Computed values

crystal & case & theory & remark & log₁₀(k/s⁻¹) at 200 °C & log₁₀(k/s⁻¹) at 300 °C & log₁₀(k/s⁻¹) at 400 °C \\
\hline
C diffusing outward at the Al-terminated γ-phase TiAl(110) surface & indices of the four-atom cell, 1.5 C atoms/nm², from its most stable site 2.15 to 5 Å deep to that up to 2.15 Å deep & r2SCAN+rVV10 + harmonic transition-state theory on rescaled rev-vdW-DF2 geometries and vibrations & not checked against measurements; the slab may have a lower magnetic state; a whole plane shifted sideways, so it may depend on the slab's size & -13.1 & -8.5 & -5.3 \\
diffusion of subsurface H toward the Sc-terminated ScSi(010) surface & axes c < a < b, the most weakly bound atom of an adsorbed layer of 10.3 H atoms/nm² (6 per cell), with the others left on the surface, from its most stable site 2.15 to 4.3 Å deep to that up to 2.15 Å deep, no tunneling & BEEF-vdW + harmonic transition-state theory on rescaled rev-vdW-DF2 geometries and vibrations & not checked against measurements & 3.7 & 5.3 & 6.5 \\